First-principles data

Y5SiSe4 in I4/m, (100) surface, 4.5 Å film by DFT-HSE06 (remark: doubtful: it includes the strain energy of another functional's geometry) -> surface energy per unit area 0.96 J m-2
rhombohedral ordered Ga0.8Al0.2P0.6As0.4 in R3m, (11-20) slab, 3.9 Å slab by TM (remark: doubtful: it includes the strain energy of another functional's geometry) -> surface energy per unit area 0.68 J m-2
cubic titanium monoarsenide (TiAs) in P213, (001) slab, 5.0 Å slab by MACE-MPA-0 (machine-learned potential) -> surface energy per unit area 0.39 J m-2
YScSe2 in P-3m1, (11-20) surface, 9.5 Å film by PET-OMat-S (machine-learned potential) -> surface energy per unit area 0.78 J m-2
orthorhombic cesium calcium tribromide (CsCaBr3) in Cmcm, (100) slab, 8.6 Å slab by DFT-PBEsol -> surface energy per unit area 0.30 J m-2
tetragonal Ba3SrCa2 in P4/mmm, (110) slab, 6.6 Å slab by DFT-r2SCAN -> surface energy per unit area 0.35 J m-2
trigonal ordered Ga0.5Al0.5P0.75As0.25 in P3m1, (11-20) slab, 5.8 Å slab by PET-OMAD-S (machine-learned potential) -> surface energy per unit area 0.83 J m-2
IrSnSe in P21/c, (010) surface, 9.5 Å film by optB86b-vdW (remark: doubtful: it includes the strain energy of another functional's geometry) -> surface energy per unit area 1.35 J m-2
cubic MgRhCoSi in F-43m, (110) slab, 4.1 Å slab by DFT-PBEsol -> surface energy per unit area 1.50 J m-2
Ir2Ni in I4/mmm, (001) surface, 5.4 Å film by DFT-r2SCAN -> surface energy per unit area 3.09 J m-2
orthorhombic ZrRh2 in Pnma, (100) slab, 5.5 Å slab by DFT-HSE06 (remark: doubtful: it includes the strain energy of another functional's geometry) -> surface energy per unit area 2.17 J m-2
tetragonal ScZrRuGa in P4mm, (110) slab, 6.9 Å slab by rev-vdW-DF2 (remark: doubtful: it includes the strain energy of another functional's geometry) -> surface energy per unit area 1.84 J m-2
trigonal ordered Hf0.5Zr0.25Ti0.25N in P3m1, (11-20) slab, 6.2 Å slab by PET-OMAD-S (machine-learned potential) -> surface energy per unit area 2.49 J m-2
CoPt4Ni4 in I4/mmm, (100) surface, 11.9 Å film by DFT-PBEsol -> surface energy per unit area 2.51 J m-2
tetragonal Hf2RuSi2 in P4/mbm, (100) slab, 9.4 Å slab by DFT-HSE06 (remark: doubtful: it includes the strain energy of another functional's geometry) -> surface energy per unit area 2.53 J m-2
monoclinic Y3Au2Ge4 in C2/m, (010) slab, 4.4 Å slab by DFT (LDA) (remark: doubtful: it includes the strain energy of another functional's geometry) -> surface energy per unit area 1.21 J m-2
tetragonal Y4AsTe3 in I4/mmm, (100) slab, 9.0 Å slab by r2SCAN+SOC (remark: doubtful: it includes the strain energy of another functional's geometry) -> surface energy per unit area 0.46 J m-2
tetragonal CaGa2SiN4 in I-42m, (100) slab, 9.8 Å slab by PET-OMat-S (machine-learned potential) -> surface energy per unit area 2.03 J m-2
orthorhombic ZrTaN3 in Pnma, (100) slab, 8.6 Å slab by DFT-PBEsol -> surface energy per unit area 1.26 J m-2
Zr6C2N in P42/mnm, (100) surface, 10.8 Å film by HISS (remark: doubtful: it includes the strain energy of another functional's geometry) -> surface energy per unit area 2.58 J m-2
rhombohedral CoPd3 in R-3m, (11-20) slab, 4.0 Å slab by DFT-r2SCAN (remark: doubtful: it includes the strain energy of another functional's geometry) -> surface energy per unit area 1.81 J m-2
tetragonal Ti3Mo2Pt in P4/mmm, (110) slab, 6.7 Å slab by PET-OMat-S (machine-learned potential) -> surface energy per unit area 2.00 J m-2
orthorhombic HfMoGe in Pnma, (100) slab, 13.9 Å slab by vdW-DF2 (remark: doubtful: it includes the strain energy of another functional's geometry) -> surface energy per unit area 2.27 J m-2
orthorhombic BaTeI in Immm, (010) slab, 6.5 Å slab by DFT-HSE06 -> surface energy per unit area 0.08 J m-2